First-principles data

DFT (PBEsol) run on Fe2 Si2 Th1 (No. 139), neutral native iron interstitial, 25-site supercell finished: largest shift of a host atom = 0.283 Å
DFT (r2SCAN) run on In1 O1 Y3 (No. 194), neutral hydrogen at an interstitial site, 30-site supercell finished: largest shift of a host atom = 0.107 Å
DFT (r2SCAN) run on magnesium oxide (No. 72), neutral hydrogen at an interstitial site, 48-site supercell finished: largest shift of a host atom = 0.230 Å
DFT (r2SCAN) run on Ba2 La1 Nb1 O6 (No. 14), neutral vacant oxygen site (site 3 of 3), 40-site supercell finished: largest shift of a host atom = 0.238 Å
DFT (r2SCAN) run on Au1 La1 O1 S1 (No. 67), neutral argon at an interstitial site, 32-site supercell finished: largest shift of a host atom = 1.878 Å
DFT (PBEsol) run on Ag1 Hf1 Zn1 (No. 107), neutral hydrogen at an interstitial site, 27-site supercell finished: largest shift of a host atom = 0.154 Å
r²SCAN+D3(BJ) run on Nb1 Te5 (No. 63), neutral native niobium interstitial, 36-site supercell finished: largest shift of a host atom = 1.146 Å
DFT (r2SCAN) run on N2 Sc1 Y1 (No. 12), neutral native yttrium interstitial, 32-site supercell finished: largest shift of a host atom = 0.582 Å
DFT (r2SCAN) run on Cs2 Na1 O4 V1 (No. 11), neutral copper at an interstitial site, 32-site supercell finished: largest shift of a host atom = 1.131 Å
DFT (r2SCAN) run on Mg4Pd5Bi4 (R3m), neutral Mg interstitial, 52-atom cell finished: largest shift of a host atom = 0.215 Å
DFT (r2SCAN) run on HfTi4MoN6 (C2/m), neutral O interstitial, 36-atom cell finished: largest shift of a host atom = 0.445 Å
DFT (r2SCAN) run on Ba2 Pd9 Sr1 (No. 12), neutral native palladium interstitial, 36-site supercell finished: largest shift of a host atom = 0.976 Å
DFT (r2SCAN) run on F5 Fe1 H2 K2 O1 (No. 15), neutral native oxygen interstitial, 44-site supercell finished: largest shift of a host atom = 0.705 Å
hybrid DFT (HSE06) run on S1 Te3 Zn4 (No. 38), neutral native tellurium interstitial, 32-site supercell finished: largest shift of a host atom = 1.289 Å
DFT (r2SCAN) run on Al1 As1 In2 N2 (No. 156), neutral hydrogen at an interstitial site, 24-site supercell finished: largest shift of a host atom = 0.615 Å
DFT (r2SCAN) run on Al1 As6 Ga6 P1 (No. 160), neutral native aluminum interstitial, 42-site supercell finished: largest shift of a host atom = 0.351 Å
DFT (r2SCAN) run on Zr10CrSb4As (C2), neutral Sb interstitial, 32-atom cell finished: largest shift of a host atom = 2.068 Å
DFT (r2SCAN) run on Pd2 Pt1 Te6 (No. 164), neutral oxygen at an interstitial site, 36-site supercell finished: largest shift of a host atom = 0.495 Å
r²SCAN+rVV10 run on Mo1 S7 Se3 W4 (No. 8), neutral native tungsten interstitial, 30-site supercell finished: largest shift of a host atom = 0.097 Å
DFT (r2SCAN) run on Ti2WGe2 (P4/mbm), neutral H interstitial, 30-atom cell finished: largest shift of a host atom = 0.073 Å
DFT (r2SCAN) run on Au1 O2 Sr1 (No. 12), neutral vacant oxygen site (4-fold site), 24-site supercell finished: largest shift of a host atom = 0.496 Å
DFT (r2SCAN) run on Li9NS3 (Pm-3m), neutral Li vacancy (8-fold site), 52-atom cell finished: largest shift of a host atom = 2.495 Å
DFT (PBEsol) run on Co6 Nb1 W1 (No. 187), neutral carbon at an interstitial site, 24-site supercell finished: largest shift of a host atom = 0.101 Å
DFT (PBEsol) run on Eu1 Ga4 (No. 139), neutral native gallium interstitial, 25-site supercell (remark: doubtful: the result may have an error that comes from the set-up or the analysis) finished: largest shift of a host atom = 2.252 Å
DFT (PBEsol) run on Np1 Sb1 Se1 (No. 129), neutral native antimony interstitial, 24-site supercell finished: largest shift of a host atom = 2.093 Å
DFT (r2SCAN) run on Ti2CoCu3Al2 (Pm), neutral Ti-on-Al antisite (5-fold site), 32-atom cell finished: largest shift of a host atom = 0.120 Å
DFT (r2SCAN) run on Mg1 O6 Zn5 (No. 115), neutral native oxygen interstitial, 48-site supercell finished: largest shift of a host atom = 0.747 Å
DFT (r2SCAN) run on Nb1 O5 Ta1 (No. 10), neutral native niobium interstitial, 28-site supercell finished: largest shift of a host atom = 0.540 Å
DFT (r2SCAN) run on CrNi14Cu (P4/mmm), neutral N interstitial, 32-atom cell finished: largest shift of a host atom = 0.143 Å
r²SCAN+D3(BJ) run on Hf1 S6 Se2 Sn3 (No. 156), neutral native tin interstitial, 36-site supercell finished: largest shift of a host atom = 0.307 Å
DFT (r2SCAN) run on Bi1 Cl6 Cu2 K1 (No. 2), neutral argon at an interstitial site, 30-site supercell finished: largest shift of a host atom = 0.960 Å
DFT (r2SCAN) run on Pb3SnS3Se (R3m), neutral S-on-Se antisite, 32-atom cell (remark: doubtful: the cells may differ in a second way, such as a distortion that only some of them made, so their differences needn't come from the stated change) finished: largest shift of a host atom = 0.169 Å